DFT results

With ωB97M-V//ωB97X-D3(BJ), we obtain for gaseous OsF4 (name: osmium tetrafluoride) (remark: a ground state's spin is unsure) an electronic energy difference (triplet minus quintet) of 0.05 eV.
With RPBE on r²SCAN geometries, we obtain for Ni migration by the vacancy mechanism in Ti2N (P42/mnm) (on Ti's site, paired with a vacancy of Ti) (remark: not checked against measurements) an impurity–vacancy binding energy (positive if attractive) of 0.48 eV.